First-principles data

Formula & Space group & Functional & Remark & Energy of mixing from Al2S3 and Al2Te3 in the I41md structure [meV/atom] \\
\hline
ordered Al₂Te₂.₅S₀.₅ & Cm & PBE0 & doubtful: it includes the strain energy of another functional's geometry & 0.258 \\